VNbO4 [Cmmm], on the lattice of TaNbO4
functional: LAK
net moment: 0.33 μB per atom

ordered CdTe0.75Se0.25 [P-43m], (111) plane strained biaxially by -3%
functional: Stillinger-Weber (force field)
volume: 31.1 Å³ per atom